{"compound": "ZrO2:Al (6.25 cat%) in the monoclinic P21/c phase with compensating V_O on 1.56% of sites", "system": "epitaxially strained to the (001) plane of the polar phase at +2% biaxial strain, in its own lowest-energy orientation, single Zr30Al2O63 SQS", "method": "r2SCAN meta-GGA", "remark": "not checked against measurements", "direction-averaged clamped-strain static permittivity": 19.4, "εr,⊥ (static, clamped), long axis and twofold axis in the film's plane": 21.8, "orientationally averaged ε∞": 4.71, "smallest principal component of the clamped static dielectric tensor": 16.6, "intermediate principal static dielectric constant at constant strain": 19.7, "largest eigenvalue of the static dielectric tensor at fixed strain": 22.1}
{"compound": "t-ZrO2 (space group P42/nmc) co-doped with 6.25% Al and 6.25% Y on cation sites plus 3.12% compensating V_O per O site", "system": "no applied stress, one SQS realization with cell contents Zr28Al2Y2O62", "method": "DFT (PBEsol)", "remark": "the same calculation in r2SCAN+rVV10 missed its lab check", "direction-averaged clamped-strain static permittivity": 36.6, "smallest principal component of the clamped static dielectric tensor": 28.3, "intermediate principal static dielectric constant at constant strain": 38.0, "largest eigenvalue of the static dielectric tensor at fixed strain": 43.6}
{"compound": "monoclinic (P21/c) Hf0.5Zr0.5O2 with Ge on 6.25% of the cation sites and uncompensated vacancies on 3.12% of the O sites", "system": "stress-free, one quasi-random Hf15Zr15Ge2O62 cell", "method": "r2SCAN meta-GGA", "remark": "not checked against measurements", "direction-averaged clamped-strain static permittivity": 19.3, "orientationally averaged ε∞": 4.80, "smallest principal component of the clamped static dielectric tensor": 16.7, "intermediate principal static dielectric constant at constant strain": 19.9, "largest eigenvalue of the static dielectric tensor at fixed strain": 21.3}
{"compound": "HfO2:Yb (18.8 cat%) in the monoclinic P21/c phase with compensating V_O on 4.69% of sites", "system": "no applied stress, one SQS realization with cell contents Hf26Yb6O61", "method": "HSE06 hybrid DFT", "direction-averaged clamped-strain static permittivity": 16.1, "smallest principal component of the clamped static dielectric tensor": 14.4, "intermediate principal static dielectric constant at constant strain": 16.5, "largest eigenvalue of the static dielectric tensor at fixed strain": 17.4}
{"compound": "t-phase (P42/nmc) HfO2 with Ce dopants on 6.25% of cation sites filling adjacent cation planes in turn, planes normal to b in the polar phase", "system": "supercell of Hf30Ce2O64, σij = 0 for all components", "method": "r2SCAN+rVV10", "remark": "this method missed its lab check; functionals disagree widely", "direction-averaged clamped-strain static permittivity": 77.2, "smallest principal component of the clamped static dielectric tensor": 18.3, "intermediate principal static dielectric constant at constant strain": 102.9, "largest eigenvalue of the static dielectric tensor at fixed strain": 110.3}
{"compound": "HfO2:Sc (6.25 cat%) in the monoclinic P21/c phase with compensating V_O on 1.56% of sites", "system": "epitaxially strained to the (001) plane of the polar phase at +2% biaxial strain, in its own lowest-energy orientation, single Hf30Sc2O63 SQS", "method": "DFT-LDA", "remark": "not checked against measurements", "direction-averaged clamped-strain static permittivity": 17.1, "εr,⊥ (static, clamped), long axis and twofold axis in the film's plane": 19.4, "orientationally averaged ε∞": 4.93, "smallest principal component of the clamped static dielectric tensor": 14.6, "intermediate principal static dielectric constant at constant strain": 17.4, "largest eigenvalue of the static dielectric tensor at fixed strain": 19.4}
{"compound": "ZrO2:Gd (12.5 cat%) in the monoclinic P21/c phase with compensating V_O on 3.12% of sites", "system": "epitaxially strained to the (001) plane of the polar phase at 0% biaxial strain, in its own lowest-energy orientation, single Zr28Gd4O62 SQS", "method": "r2SCAN meta-GGA", "remark": "not checked against measurements", "direction-averaged clamped-strain static permittivity": 20.0, "static relative permittivity perpendicular to the film plane, strain held fixed, long axis along the normal and twofold axis lying in the plane": 17.3, "orientationally averaged ε∞": 4.73, "smallest principal component of the clamped static dielectric tensor": 17.1, "intermediate principal static dielectric constant at constant strain": 21.2, "largest eigenvalue of the static dielectric tensor at fixed strain": 21.8}
{"compound": "Ce-doped polar orthorhombic HfO2 (Pca2₁) with Ce on 12.5% of cation sites", "system": "film orientation (111), 0% biaxial strain, Hf28Ce4O64 simulation cell, one quasi-random structure", "method": "r2SCAN meta-GGA", "remark": "not checked against measurements", "direction-averaged clamped-strain static permittivity": 24.4, "εzz^S (static, z along the film normal)": 24.4, "orientationally averaged ε∞": 5.01, "clamped static relative permittivity along a (long axis)": 21.3, "clamped static relative permittivity along b": 26.1, "κ along the polar axis c (static, fixed strain)": 25.7}
{"compound": "TiO2 in its anatase form", "system": "(100) film at -3% biaxial strain, space group Imma, the ideal anatase cell's axes, single domain at 0 K and fixed strain", "method": "DFT (PBEsol)", "remark": "the same calculation in r2SCAN+rVV10 missed its lab check; its symmetry isn't settled", "average static dielectric constant": 61.1, "out-of-plane static dielectric constant": 121, "static relative permittivity along the a axis": 121, "zero-frequency dielectric constant for E ∥ b": 37.8, "c-axis static dielectric constant": 24.1}
{"compound": "tetragonal (P42/nmc) ZrO2 with V on 12.5% of the cation sites and compensating vacancies on 3.12% of the cation sites", "system": "stress-free, one quasi-random Zr27V4O64 cell", "method": "DFT-LDA", "remark": "the same calculation in r2SCAN+rVV10 missed its lab check; the tetragonal cell is distorted, and is tetragonal only on average", "direction-averaged clamped-strain static permittivity": 30.5, "smallest principal component of the clamped static dielectric tensor": 21.7, "intermediate principal static dielectric constant at constant strain": 32.3, "largest eigenvalue of the static dielectric tensor at fixed strain": 37.5}
{"compound": "rutile TiO2 supercell (8 formula units) containing 1 oxygen vacancy and 2 Y substituting for Ti", "system": "epitaxial (110) film at +2% biaxial strain, lowest in energy of the configurations tested, Imm2, referred to ideal rutile axes, a ≤ b, mechanically clamped monodomain at 0 K", "method": "r2SCAN+rVV10 with PBEsol's Born charges and ε∞", "remark": "this method missed its lab check; for one orientation of the dopants; undoped rutile TiO2 comes out much too soft", "average static dielectric constant": 55.5, "out-of-plane static dielectric constant": 13.9, "static relative permittivity along the a axis": 53.1, "zero-frequency dielectric constant for E ∥ b": 53.1, "c-axis static dielectric constant": 60.3}
{"compound": "anatase TiO2 co-doped with 2 La substituting for Ti and 2 interstitial Li per 8 formula units", "system": "lowest-energy configuration found, relaxed to zero stress, space group P-1, parent anatase axes with a ≤ b, single domain at 0 K and constant strain", "method": "DFT-LDA", "remark": "the same calculation in r2SCAN+rVV10 missed its lab check; the anatase cell is partly reconstructed", "average static dielectric constant": 38.6, "static relative permittivity along the a axis": 53.0, "zero-frequency dielectric constant for E ∥ b": 36.6, "c-axis static dielectric constant": 26.3}
{"compound": "polar orthorhombic ZrO2 (space group 29) with cation-site Y at 6.25% and compensating O vacancies on 1.56% of the O sublattice", "system": "film orientation (001), -1% biaxial strain, Zr30Y2O63 simulation cell, one quasi-random structure", "method": "DFT-LDA", "remark": "not checked against measurements", "direction-averaged clamped-strain static permittivity": 24.5, "εzz^S (static, z along the film normal)": 28.0, "orientationally averaged ε∞": 5.40, "clamped static relative permittivity along a (long axis)": 20.4, "clamped static relative permittivity along b": 25.2, "κ along the polar axis c (static, fixed strain)": 28.0}
{"compound": "Nd-doped tetragonal (P42/nmc) Hf0.5Zr0.5O2 with Nd on 18.8% of cation sites and compensating vacancies on 4.69% of O sites", "system": "no applied stress, one SQS realization with cell contents Hf13Zr13Nd6O61", "method": "DFT-LDA", "remark": "the same calculation in r2SCAN+rVV10 missed its lab check; the tetragonal cell is distorted, and is tetragonal only on average; the cell is held, and may deform if free; nearer to cubic than to tetragonal", "direction-averaged clamped-strain static permittivity": 27.0, "smallest principal component of the clamped static dielectric tensor": 24.8, "intermediate principal static dielectric constant at constant strain": 27.2, "largest eigenvalue of the static dielectric tensor at fixed strain": 29.0}
{"compound": "HfO2:Ca (6.25 cat%) in the monoclinic P21/c phase with compensating V_O on 3.12% of sites", "system": "no applied stress, one SQS realization with cell contents Hf30Ca2O62", "method": "r2SCAN meta-GGA", "direction-averaged clamped-strain static permittivity": 17.3, "smallest principal component of the clamped static dielectric tensor": 14.8, "intermediate principal static dielectric constant at constant strain": 18.0, "largest eigenvalue of the static dielectric tensor at fixed strain": 19.1}
{"compound": "monoclinic (P21/c) ZrO2 with La on 6.25% of the cation sites and compensating vacancies on 1.56% of the O sites, with the dopants filling adjacent cation planes in turn, normal to the polar phase's b axis", "system": "stress-free, Zr30La2O63 cell", "method": "HSE06 hybrid DFT", "direction-averaged clamped-strain static permittivity": 20.3, "smallest principal component of the clamped static dielectric tensor": 17.3, "intermediate principal static dielectric constant at constant strain": 21.2, "largest eigenvalue of the static dielectric tensor at fixed strain": 22.4}
{"compound": "ZrO2:Sc (6.25 cat%) in the monoclinic P21/c phase with compensating V_O on 1.56% of sites", "system": "epitaxially strained to the (111) plane of the polar phase at +2% biaxial strain, in its own lowest-energy orientation, single Zr30Sc2O63 SQS", "method": "r2SCAN+rVV10", "remark": "not checked against measurements", "direction-averaged clamped-strain static permittivity": 20.9, "clamped static out-of-plane κ for a long axis about 55° and a 2-fold axis about 55° to the film normal, the normal lying in the obtuse angle": 21.7, "orientationally averaged ε∞": 4.98, "smallest principal component of the clamped static dielectric tensor": 18.2, "intermediate principal static dielectric constant at constant strain": 22.0, "largest eigenvalue of the static dielectric tensor at fixed strain": 22.6}
{"compound": "polar orthorhombic Hf0.5Zr0.5O2 (space group 29) with cation-site Gd at 6.25% and compensating O vacancies on 1.56% of the O sublattice", "system": "film orientation (111), +2% biaxial strain, Hf15Zr15Gd2O63 simulation cell, one quasi-random structure", "method": "r2SCAN meta-GGA", "remark": "not checked against measurements", "direction-averaged clamped-strain static permittivity": 27.7, "εzz^S (static, z along the film normal)": 26.0, "orientationally averaged ε∞": 4.80, "clamped static relative permittivity along a (long axis)": 21.8, "clamped static relative permittivity along b": 29.0, "κ along the polar axis c (static, fixed strain)": 32.2}
{"compound": "rutile TiO2 with 2 Ga for Ti and 1 O vacancy in 12 formula units", "system": "lowest arrangement found, stress-free, space group Pmm2, the ideal rutile cell's axes a ≤ b, single domain at 0 K and fixed strain", "method": "r2SCAN+rVV10 with PBEsol's Born charges and ε∞", "remark": "this method missed its lab check; a very soft mode makes the permittivity uncertain along one axis; functionals disagree over twofold along one direction; the cell is polar, so this may be a frozen ferroelectric's response; undoped rutile TiO2 comes out much too soft", "average static dielectric constant": 226, "static relative permittivity along the a axis": 109, "zero-frequency dielectric constant for E ∥ b": 109, "c-axis static dielectric constant": 462}
{"compound": "polar orthorhombic (Pca21) Hf0.5Zr0.5O2 with Ge on 6.25% of the cation sites", "system": "(111) film at -2% biaxial strain, one quasi-random Hf15Zr15Ge2O64 cell", "method": "r2SCAN+rVV10", "remark": "not checked against measurements", "direction-averaged clamped-strain static permittivity": 24.2, "εzz^S (static, z along the film normal)": 27.0, "orientationally averaged ε∞": 4.85, "clamped static relative permittivity along a (long axis)": 18.9, "clamped static relative permittivity along b": 25.1, "κ along the polar axis c (static, fixed strain)": 28.6}
{"compound": "perovskite SrHfO3", "system": "(111) film at -2% biaxial strain, space group P21/c, pseudocubic axes a ≤ b ≤ c, single domain at 0 K and fixed strain", "method": "DFT (PBEsol)", "remark": "not checked against measurements", "average static dielectric constant": 26.3, "out-of-plane static dielectric constant": 29.8, "static relative permittivity along the a axis": 26.7, "zero-frequency dielectric constant for E ∥ b": 26.0, "c-axis static dielectric constant": 26.0}
{"compound": "monoclinic (P21/c) ZrO2 with Sr on 3.12% of the cation sites and Ta on 6.25% of the cation sites", "system": "stress-free, one quasi-random Zr29Ta2SrO64 cell", "method": "r2SCAN meta-GGA", "direction-averaged clamped-strain static permittivity": 20.9, "smallest principal component of the clamped static dielectric tensor": 16.8, "intermediate principal static dielectric constant at constant strain": 22.1, "largest eigenvalue of the static dielectric tensor at fixed strain": 23.8}
{"compound": "Ti-doped polar orthorhombic Hf0.5Zr0.5O2 (Pca2₁) with Ti on 12.5% of cation sites", "system": "film orientation (001), 0% biaxial strain, Hf14Zr14Ti4O64 simulation cell, one quasi-random structure", "method": "r2SCAN+rVV10", "remark": "not checked against measurements", "direction-averaged clamped-strain static permittivity": 27.8, "εzz^S (static, z along the film normal)": 30.4, "orientationally averaged ε∞": 5.14, "clamped static relative permittivity along a (long axis)": 22.9, "clamped static relative permittivity along b": 30.0, "κ along the polar axis c (static, fixed strain)": 30.4}
{"compound": "monoclinic polymorph of Hf0.5Zr0.5O2 (space group P21/c)", "system": "epitaxially strained to the (001) plane of the polar phase at -1% biaxial strain, in its own lowest-energy orientation, single Hf16Zr16O64 SQS", "method": "DFT-LDA", "remark": "not checked against measurements", "direction-averaged clamped-strain static permittivity": 18.0, "static relative permittivity perpendicular to the film plane, strain held fixed, long axis along the normal and twofold axis lying in the plane": 15.0, "orientationally averaged ε∞": 5.17, "smallest principal component of the clamped static dielectric tensor": 14.8, "intermediate principal static dielectric constant at constant strain": 18.9, "largest eigenvalue of the static dielectric tensor at fixed strain": 20.2}